Calculated properties

BSb [P6̄m2] was studied in DFT-LDA, where its c44 equals 5.76 GPa. Within GGA-PBE, SiGeO4 [P21/c] (+1.5% biaxial strain in the (001) plane) is found to have an effective mass of electrons of 0.32 mₑ. Within rev-vdW-DF2, ScGe2SbTe5 [P3m1] (+1% biaxial strain in the (0001) plane) is found to have a total energy per atom referenced to zero strain of 1.488 meV atom⁻¹ and a mean biaxial stress (tension positive) of 0.817 GPa. Hf₂ZrTiSe₈ [P3̄m1] ((0001) plane strained biaxially by -1.2%) was studied in rev-vdW-DF2, where its average DOS within approximately ±0.4 eV of the Fermi level equals 0.219 states/eV per atom, its total energy per atom referenced to zero strain equals 2.992 meV atom⁻¹ and its mean biaxial stress (tension positive) equals -1.572 GPa. A two-dimensional (2D) nanosheet of HfSTe was studied in GGA-PBE (remark: without LO-TO splitting), where its highest optical phonon frequency at Γ equals 283 cm⁻¹. ordered Ta₀.₅Nb₀.₅P [Imm2] (uniaxial [100] strain of -0.5%) was studied in GGA-PBE, where its total energy per atom referenced to zero strain equals 0.345 meV atom⁻¹ and its uniaxial normal stress (compression negative) equals -1.231 GPa. Sn₃S₄Se₂ [Cm] was studied in r²SCAN+D3(BJ) (remark: doubtful), where its effective mass of electrons equals 0.39 mₑ. PdNiSi₂ [P2₁/m] was studied in PET-MAD-S 1.6 (machine-learned potential), where its volume per atom equals 13.4 Å3/atom.